According to r2SCAN meta-GGA, orthorhombic Ge3La2Pd2 in Cmcm has an imaginary part of the interband dielectric function at 3 eV of 14 and an imaginary part of the interband dielectric function at 5 eV of 9.7.
According to r2SCAN meta-GGA, orthorhombic MgNi2Y in Amm2 has an imaginary part of the interband dielectric function at 0.5 eV of 53, an imaginary part of the interband dielectric function at 0.75 eV of 56, an imaginary part of the interband dielectric function at 1 eV of 48, an imaginary part of the interband dielectric function at 1.25 eV of 28, an imaginary part of the interband dielectric function at 1.5 eV of 23 and an imaginary part of the interband dielectric function at 2 eV of 18.